DFT results

Mg3VO4 (Pm-3m); HSE06, on the structure from r²SCAN+U, of the electrons alone, at long wavelengths; n$_{max}$ − n$_{min}$ 0.000; n 1.873